Calculated properties

B3LYP-D4/C-PCM with no outer waters run on [NbO(C₂H₃O₂)(OH)₂(H₂O)₂] in aqueous solution, distorted octahedral, singlet, ligand bound by 1 carboxyl O; ligand, in any protonation state: acetate finished: O-H bond length of the most positive H = 0.971 Å, zero-point energy = 339.2 kJ/mol, coordination number of Nb = 6
B3LYP-D4/C-PCM with no outer waters run on [CeF₃(H₂O)₄] in aqueous solution, distorted pentagonal bipyramidal, doublet finished: O-H bond length of the most positive H = 0.970 Å, zero-point energy = 254.0 kJ/mol, coordination number of Ce = 7
B3LYP-D4/C-PCM with no outer waters run on [FeI(H₂O)₅]+ in water, octahedral coordination, spin multiplicity 5 finished: O-H bond length of the most positive H = 0.972 Å, zero-point energy = 320.2 kJ/mol, coordination number of Fe = 6
B3LYP-D4/C-PCM with no outer waters run on [Sn(C₂O₄)(OH)₃(H₂O)]⁻ in aqueous solution, distorted octahedral, singlet, ligand bound by 2 carboxyl O; ligand, in any protonation state: oxalate finished: O-H bond length of the most positive H = 0.973 Å, zero-point energy = 233.9 kJ/mol, coordination number of Sn = 6